{"compound": "mono-H-terminated Si(100)-(2×1) (one H bonded to each dimer atom)", "system": "etch step (*Si)2(*SiH)SiF + HF(g) + NH3(g) → (*Si)2SiF2 + *SiH2 + NH3(g) (HF breaking the Si-Si dimer bond, with NH3 as the proton's relay), 1.18 nm² surface cell", "method": "ωB97M-V//r2SCAN+rVV10", "remark": "not checked against measurements", "co-adsorption energy of both molecules before reaction (negative if bound) [eV]": -0.93, "reaction energy (from the separated reactants to the separated products) [eV]": -1.64, "reaction energy (from the separated reactants to the adsorbed products, before desorption) [eV]": -1.86, "desorption energy of the gaseous product [eV]": 0.22}